We ran DFT-LDA on a (100) thin film of YAu (with a thickness of about 11 Å) and found that its calculated bandgap energy is 0.00 eV.
We ran GGA-PBEsol on a (100)-oriented Sr2Ca2SbBiO surface in I4mm (7.1 Å thin film) and found that its calculated bandgap energy is 0.00 eV.
When a (11-20)-oriented YHf2N3 surface in P-3m1 (4.9 Å thin film) is calculated with GGA-PBEsol, the calculated bandgap energy is 0.00 eV.
We ran OFR2 on BaPdSbO6 in P312 and found that its calculated bandgap energy is 0.00 eV.
When a (101)-oriented BaAl2Si2 surface in I4/mmm (12.0 Å thin film) is calculated with HSE06 hybrid DFT, the calculated bandgap energy is 0.00 eV.
When a (110)-oriented Hf3ZrC4 surface in P4/mmm (6.9 Å thin film) is calculated with HISS, the calculated bandgap energy is 0.00 eV.
When HfTi3Mo2C4N2 in C2 is calculated with GGA-PBEsol, the calculated bandgap energy is 0.00 eV.
When an atomically thin sheet of CuS2C2O6F6 in P-1 (1L) is calculated with HSE06+D3(BJ), the calculated bandgap energy is 3.90 eV.
When a (101)-oriented CaLa2Cu2O6 surface in I4/mmm (11.1 Å thin film) is calculated with GGA-PBEsol, the calculated bandgap energy is 0.00 eV.
When a (010)-oriented CdZn4Te5 surface in Cm (6.5 Å thin film) is calculated with HSE06 hybrid DFT, the calculated bandgap energy is 2.43 eV.
We ran HSE06 hybrid DFT on Ga7N3SbAs3 in R3 and found that its calculated bandgap energy is 1.06 eV.
When a (0001)-oriented Fe2Co3 surface in R-3m (12.1 Å thin film) is calculated with HSE06 hybrid DFT, the calculated bandgap energy is 0.00 eV.
When Zr3ZnIn2 in P4/mmm is calculated with vdW-DF-cx, the calculated bandgap energy is 0.00 eV.
When a (100) thin film of ScRhPtIn (around 11 angstroms thick, outermost indium swapped out for gallium) is calculated with HSE06 hybrid DFT, the calculated bandgap energy is 0.00 eV.
When bulk NbRu3 (phase not stated) is measured, the band gap is 0 eV (a metal, no gap). When a (0001)-oriented NbRu3 surface in P63/mmc (4.3 Å thin film) is calculated with rev-vdW-DF2, the calculated bandgap energy is 0.00 eV.
We ran HISS on SrAg4Ge2 in Cmmm and found that its calculated bandgap energy is 0.00 eV.
When a (110)-oriented Hf2Ru surface in P4/mmm (9.1 Å thin film) is calculated with HSE06 hybrid DFT, the calculated bandgap energy is 0.00 eV.
We ran HSE06 hybrid DFT on a (11-20) thin film of SrGeF (around 8 Å in thickness, indices relative to the ordered structure's axes) and found that its calculated bandgap energy is 0.78 eV.
We ran GGA-PBEsol on Mg2CoSn in P63/mmc and found that its calculated bandgap energy is 0.00 eV.
When PtNi3 in C2/m is calculated with r2SCAN meta-GGA, the calculated bandgap energy is 0.00 eV.
When Y2Sc2AlN5 in C2/m is calculated with HSE12s, the calculated bandgap energy is 1.40 eV.
When the (11-20) surface of HfTe in P-6m2 (7.4 Å film) is calculated with HSE06 hybrid DFT (remark: doubtful: the gap is so narrow that the bands may be crossed or inverted), the calculated bandgap energy is 0.09 eV.
We ran HSE06 hybrid DFT on TaTiSi in P4/mbm and found that its calculated bandgap energy is 0.00 eV.
When a (100)-oriented Pb3Sn2SSe4 surface in I4/mmm (4.2 Å thin film) is calculated with optPBE-vdW, the calculated bandgap energy is 1.26 eV.